Simulation summary

| Compound | Symmetry | System | Method | Result |
|---|---|---|---|---|
| orthorhombic LaTaN2O | No. 69 | +1.5% biaxial strain in the (001) plane | PET-MAD-S 1.6+D3(BJ) (machine-learned potential) | strain-induced change in total energy 6.780 meV per atom; mean in-plane stress (negative in compression) 5.418 GPa |
| VCo5Ga6 | Immm | +2% biaxial strain in the (010) plane | SevenNet-l3i5 (machine-learned potential) | strain-induced change in total energy 2.915 meV per atom; mean in-plane stress (negative in compression) 2.021 GPa |
| rhombohedral Mg4Pt2Ag | No. 166 | -2.4% biaxial strain in the (0001) plane, other dimensions held | PET-OMat-S (machine-learned potential) | strain-induced change in total energy 13.87 meV per atom; mean in-plane stress (negative in compression) -5.282 GPa |
| orthorhombic Ga4SnSb2Te | No. 42 | +2.4% biaxial strain in the (001) plane | r2SCAN meta-GGA | strain-induced change in total energy 7.499 meV per atom; mean in-plane stress (negative in compression) 1.706 GPa |
| orthorhombic InGa3P2Sb2 | No. 35 | -3% uniaxial strain along [100] | DFT (PBEsol) | strain-induced change in total energy 6.856 meV per atom; uniaxial stress (+ tensile, − compressive) -2.615 GPa |
| hexagonal perovskite barium nickelate | - | +1% biaxial strain in the (11-20) plane | PET-OMAD-S+D3(BJ) (machine-learned potential) | strain-induced change in total energy 1.664 meV per atom; mean in-plane stress (negative in compression) 2.049 GPa |
| β-zinc pyrovanadate | - | -4.5% biaxial strain in the (001) plane | r2SCAN meta-GGA | strain-induced change in total energy 22.34 meV per atom; mean in-plane stress (negative in compression) -6.931 GPa |
| tetragonal Li4UO5 | No. 87 | +2.25% biaxial strain in the (001) plane, other dimensions held | r2SCAN+rVV10+SOC | strain-induced change in total energy 5.715 meV per atom; mean in-plane stress (negative in compression) 3.839 GPa |
| trigonal PtSSe | No. 156 | +3% biaxial strain in the (0001) plane, other dimensions held | r2SCAN+rVV10 | strain-induced change in total energy 26.36 meV per atom; mean in-plane stress (negative in compression) 6.650 GPa |
| orthorhombic Ag12CuAu | No. 65 | +1% uniaxial strain along [100] | EAM (force field) | strain-induced change in total energy 0.261 meV per atom; uniaxial stress (+ tensile, − compressive) 0.501 GPa |
| triclinic Zn2Ge2PAs3 | No. 1 | +1% uniaxial strain along [100] | r2SCAN meta-GGA | strain-induced change in total energy 0.749 meV per atom; uniaxial stress (+ tensile, − compressive) 1.125 GPa |
| cubic silane | No. 217 | -2.4% biaxial strain in the (111) plane | rVV10 | strain-induced change in total energy 0.776 meV per atom; mean in-plane stress (negative in compression) -0.439 GPa |